1. (2×1)-O/W(110) with 1/2 ML of O at 3-fold sites, reaction Ru(EtCp)2 → C14H17Ru* + H* (by C-H scission, on the surface's metal atoms; Ru(EtCp)2 = bis(ethylcyclopentadienyl)ruthenium) at a full inhibitor layer of (dimethylamino)trimethylsilane (bound by SiMe3(NMe2) → SiC3H9* + C2H6N*; 1.2 per nm²), less one molecule per cell,, 1.70 nm² of surface per supercell: optB88-vdW//r²SCAN+rVV10 (remark: not checked against measurements) ΔE$_{TS}$ (vs. separated reactants) -0.42 eV, activation barrier from the adsorbed state 0.91 eV, ΔE$_{TS}$, inhibited minus uninhibited surface, each at its best site -0.01 eV, ΔE$_{rxn}$ (separated reactants → adsorbed products) -1.02 eV